Calculated properties

[PBEsol] RhGeO4 [Cmmm, orthorhombic], uniaxially strained by +2% along [010], zero transverse strain: lowest zone-centre optic mode frequency (negative when imaginary) = 139.1 cm-1
[HSE06] In2Au2MgCa [P-3m1, trigonal], in the unit cell of SrMgAu2In2: lowest zone-centre optic mode frequency (negative when imaginary) = 33.92 cm-1
[PET-OMAD-S (machine-learned potential)] Ir3Si2Al [P4/mmm]: lowest zone-centre optic mode frequency (negative when imaginary) = 39.11 cm-1
[MN15-L] Ag2CdGeS4 [I-42m], on the lattice of Ag2CdSnS4: calculated energy gap = 1.09 eV; vs expt.: unstrained Ag2CdGeS4 (orthorhombic, Pna2_1, Pna21): band gap = 2.32 eV
[r2SCAN] ScYO2H2 [P-4m2, tetragonal]: V/N = 11.0 Å^3/atom
[optB86b-vdW] PdAgNi2Ti8 [I4/mmm, tetragonal]: calculated energy gap = 0.00 eV
[HSE06] Ge7S2Se2Te3 [C2/m, monoclinic]: V/N = 23.7 Å^3/atom
[M06-2X] InGaCaS4 [P4/nbm, tetragonal]: calculated energy gap = 5.98 eV
[PET-OMAD-S (machine-learned potential)] Cu3PtRh2 [Pm, monoclinic]: V/N = 12.8 Å^3/atom
[PBEsol] Pt2Ti2GeSi [R3m, rhombohedral] (remark: doubtful): static dielectric constant ε0 = 23.5
[HSE06] VNbTa2N4 [P4mm, tetragonal] (remark: not the ground state; doubtful): near-Fermi-level density of states (DOS, window half-width ≈ 0.2 eV) = 0.446 states/eV per atom
[PBEsol] Ba2Li2SbAs [P-6m2, hexagonal]: CBM effective mass = 0.35 m_e
[PBEsol] MgCdZn4Se6 [Pmm2] (remark: without LO-TO splitting): highest-frequency Γ mode without LO–TO splitting = 330 cm-1
[HSE06] GdRhH6 [R-3m]: CBM effective mass = 0.48 m_e
[optPBE-vdW] InScSr [P4/nmm, tetragonal]: calculated energy gap = 0.00 eV
[PBEsol] ZrAl3-type InPd3 [I4/mmm, tetragonal], -1% axial strain in the [001] direction (remark: without LO-TO splitting): highest-frequency Γ mode without LO–TO splitting = 210 cm-1
[r2SCAN] Hg2Zn3S5 [R3m]: directional harmonic mean hole mass ⟨1/mh*⟩⁻¹ = 0.383 m_e
[PBEsol] CaSnF6 [C2/m]: V/N = 18.7 Å^3/atom
[HSE06] rock-salt tantalum carbide, uniaxially strained by +3% along [111], zero transverse strain: lowest zone-centre optic mode frequency (negative when imaginary) = 523.4 cm-1
[PBEsol+D3(BJ)] AlIn2P2As [I-4m2, tetragonal], under biaxial strain of +1.6% in the (001) plane, other dimensions fixed: calculated minimum vertical band gap = 0.651 eV
[HSE12s+SOC] In4BAs2PSb2 [Cm, monoclinic], (001) biaxial strain, ε = -0.8%: V/N = 26.3 Å^3/atom
[MACE-MPA-0+D3(BJ) (machine-learned potential)] AlAs (aluminum arsenide), under +2.4% shear between [001] and [110]: strain energy = 2.004 meV per atom, τ = 1.177 GPa
[r2SCAN] CuAl [Pm-3m], +1.6% biaxial strain in the (001) plane: near-Fermi-level density of states (DOS, window half-width ≈ 0.2 eV) = 0.273 states/eV per atom, Fermi-surface average of vF = 9.081 10⁵ m/s, mean in-plane normal stress in the tension-positive convention = -1.470 GPa
[optB88-vdW] InPt2Mg [I4/mmm, tetragonal]: V/N = 16.9 Å^3/atom